| formula | space group | experimental value | functional | result |
|---|---|---|---|---|
| TlCu$_2$O$_2$ | Imma, No. 74 | - | r2SCAN and HSE06 | ion-clamped dielectric constant 7.09; ionic part of the relative permittivity 6.26; n 2.66; double refraction 0.345; sub-gap reflectivity R 0.206; clamped-ion polarisability 12.0 Å³ per formula unit |
| KSmHP3O10 | P-1 | - | HSE06 | ion-clamped dielectric constant 2.49; n 1.58; double refraction 0.038; sub-gap reflectivity R 0.050; clamped-ion polarisability 16.7 Å³ per formula unit |
| orthorhombic lutetium molybdate | - | - | r2SCAN | ion-clamped dielectric constant 2.91; ionic part of the relative permittivity 4.13; n 1.71; double refraction 0.025; sub-gap reflectivity R 0.068; clamped-ion polarisability 31.5 Å³ per formula unit |
| AgGeF$_5$ | C2/c, No. 15 | - | r2SCAN | ion-clamped dielectric constant 2.19; ionic part of the relative permittivity 3.59; n 1.48; double refraction 0.036; sub-gap reflectivity R 0.038; clamped-ion polarisability 7.06 Å³ per formula unit |
| K3Pb2Cl8 | P-1 | - | HSE06 | ion-clamped dielectric constant 2.65; n 1.63; double refraction 0.238; sub-gap reflectivity R 0.057; clamped-ion polarisability 40.2 Å³ per formula unit |
| Mg$_2$MoO$_4$(SeO$_3$) | P2$_1$, No. 4 | - | r2SCAN | ion-clamped dielectric constant 3.06; ionic part of the relative permittivity 3.71; n 1.75; double refraction 0.021; sub-gap reflectivity R 0.074; clamped-ion polarisability 14.8 Å³ per formula unit |
| SrIn$_2$N$_2$ | P6$_3$/mmc, No. 194 | - | r2SCAN | ion-clamped dielectric constant 8.52; ionic part of the relative permittivity 9.20; n 2.92; double refraction 0.247; sub-gap reflectivity R 0.240; clamped-ion polarisability 15.0 Å³ per formula unit |
| Ga2Te3 | Imm2 | - | r2SCAN and r2SCAN+rVV10 | ion-clamped dielectric constant 9.66; ionic part of the relative permittivity 2.76; n 3.11; double refraction 0.026; sub-gap reflectivity R 0.263; clamped-ion polarisability 27.8 Å³ per formula unit |
| ZnAlON | Pmc2$_1$, No. 26 | - | HSE06 | ion-clamped dielectric constant 3.97; n 1.99; double refraction 0.018; sub-gap reflectivity R 0.110; clamped-ion polarisability 5.27 Å³ per formula unit |
| rock salt zinc oxide | Fm-3m, No. 225 | ZnO (P63mc): electronic permittivity = 3.7 (optical frequencies); ZnO (wurtzite, P63mc): refractive index = 2.029 (300 K, one of two principal indices); ZnO (zincite, P63mc): size of the birefringence = 0.016 (at 589 nm, natural crystal, 99.63% ZnO) | HSE06 | ion-clamped dielectric constant 4.40; n 2.10; double refraction 0.000; sub-gap reflectivity R 0.126; clamped-ion polarisability 2.46 Å³ per formula unit |
| EuAl3(BO3)4 | C2 | - | HSE06 | ion-clamped dielectric constant 3.09; n 1.76; double refraction 0.081; sub-gap reflectivity R 0.076; clamped-ion polarisability 17.9 Å³ per formula unit |
| SrAg(SeO$_3$)$_2$ | C2/c, No. 15 | - | r2SCAN and HSE06 | ion-clamped dielectric constant 3.65; ionic part of the relative permittivity 3.83; n 1.91; double refraction 0.457; sub-gap reflectivity R 0.098; clamped-ion polarisability 18.4 Å³ per formula unit |
| C$_{16}$H$_{20}$MnN$_8$O$_6$ | P-1, No. 2 | - | r2SCAN+rVV10 and HSE06 | ion-clamped dielectric constant 2.85; n 1.69; double refraction 0.362; sub-gap reflectivity R 0.066; clamped-ion polarisability 42.3 Å³ per formula unit; max. polar LO freq. 3388 cm⁻¹ |
| V4Co5As5 | I-4 | - | HSE06 | ion-clamped dielectric constant 20.4; n 4.51; double refraction 0.001; sub-gap reflectivity R 0.406; clamped-ion polarisability 41.4 Å³ per formula unit |
| magnesium fluoride | I4$_1$/amd, No. 141 | MgF2 (P42/mnm): refractive index = 1.385 (at 546 nm), size of the birefringence = 0.012 (single crystal, at 589.3 nm); MgF2 (rutile, P42/mnm): electronic permittivity = 1.9 | r2SCAN | ion-clamped dielectric constant 1.86; ionic part of the relative permittivity 2.50; n 1.36; double refraction 0.009; sub-gap reflectivity R 0.024; clamped-ion polarisability 1.91 Å³ per formula unit |
| AgMgRuF$_6$ | P-31c, No. 163 | - | HSE06 | ion-clamped dielectric constant 2.40; n 1.55; double refraction 0.042; sub-gap reflectivity R 0.047; clamped-ion polarisability 9.61 Å³ per formula unit |